* SrGa2Ge2O8 (P21/c, monoclinic), substitutional Tm on the Sr site: r²SCAN with HSE06 band edges (remark: further charges may be stable) non-4f unpaired-electron count for net charge +1 0.00, non-4f unpaired-electron count for net charge 0 1
* (301) CoPd8 surface (I4/mmm, tetragonal), terminated by CoPd8 over CoPd8: r²SCAN surface energy γ 1.55 J m⁻²
* (111) antiperovskite Ti3InN surface, terminated by Ti3In over N: r²SCAN E_vac − EF 4.24 eV
* InGaZnO4 (P2/m), Si on Ga's site next to a vacancy of Zn, an ordered alloy: r²SCAN binding energy of the complex (positive = bound) for (Si_Ga-V_Zn)¹⁻ formed from Si_Ga¹⁺ + V_Zn²⁻ 0.93 eV